Simulation summary

compound & functional & remark & result \\
\hline
one N atom on free-standing graphene with a divacancy whose 4 rim atoms each carry one H & HSE06-D3(BJ) on r2SCAN+rVV10 geometries & r2SCAN+rVV10 missed the one such barrier measured; partly strain, at r2SCAN+rVV10's lattice constant & transition-state energy for permeation relative to the free atom 0.13 eV; permeation transition-state energy relative to ½ N2 5.00 eV; transmission transition-state energy referenced to the adsorbed atom on the undefected layer 0.54 eV \\
one Br atom on free-standing graphene with a divacancy whose 4 rim atoms each carry one H & HSE06-D3(BJ) on r2SCAN+rVV10 geometries & r2SCAN+rVV10 missed the one such barrier measured; partly strain, at r2SCAN+rVV10's lattice constant & transition-state energy for permeation relative to the free atom 3.73 eV; permeation transition-state energy relative to ½ Br2 4.88 eV; transmission transition-state energy referenced to the adsorbed atom on the undefected layer 4.31 eV \\
one Ta atom on free-standing pristine monolayer 1H-MoS2, at 6% biaxial tension & RPBE on r2SCAN+rVV10 geometries & the same calculation in r2SCAN+rVV10 missed its lab check; the top is a crossing of two electronic states & transition-state energy for penetration relative to the free atom -3.86 eV \\
free-standing graphene with a divacancy and a single H atom & r2SCAN+rVV10 & r2SCAN+rVV10 missed the one such barrier measured & transition-state energy for permeation relative to the free atom -2.30 eV; permeation transition-state energy relative to ½ H2 0.03 eV; transmission transition-state energy referenced to the adsorbed atom on the undefected layer -1.44 eV \\
single Nb atom on freestanding 1T-SnS2 monolayer with two S vacancies at nearest sites on opposite faces & r2SCAN+rVV10 & this method missed its lab check & transition-state energy for penetration relative to the free atom -5.13 eV; energy relative to bulk Nb at the transition state for passing through 1.63 eV; energy difference between the penetration transition state and an adatom on the pristine sheet, positive if the transition state is higher 0.29 eV \\
free-standing 1H-MoS2 monolayer with one top-face S monovacancy and a single F atom on the sheet & rev-vdW-DF2 on r2SCAN+rVV10 geometries & r2SCAN+rVV10 missed the one such barrier measured; bonds of the sheet break open; partly strain, at r2SCAN+rVV10's lattice constant & transition-state energy for permeation relative to the free atom 1.27 eV; permeation transition-state energy relative to ½ F2 2.44 eV; transmission transition-state energy referenced to the adsorbed atom on the undefected layer 2.99 eV \\
one Br atom on free-standing monolayer h-BN with a mono-H-terminated tetravacancy (one N and its three neighbours removed, 6 terminated rim atoms) & rev-vdW-DF2 on r2SCAN+rVV10 geometries & r2SCAN+rVV10 missed the one such barrier measured; partly strain, at r2SCAN+rVV10's lattice constant & transition-state energy for permeation relative to the free atom 0.92 eV; permeation transition-state energy relative to ½ Br2 2.16 eV; transmission transition-state energy referenced to the adsorbed atom on the undefected layer 1.51 eV \\
free-standing 1H-WS2 monolayer with one top-face S monovacancy and a single Si atom on the sheet & HSE06-D3(BJ) on r2SCAN+rVV10 geometries & r2SCAN+rVV10 missed the one such barrier measured; bonds of the sheet break open; partly strain, at r2SCAN+rVV10's lattice constant & transition-state energy for permeation relative to the free atom 0.22 eV; transmission transition-state energy referenced to the adsorbed atom on the undefected layer 1.69 eV \\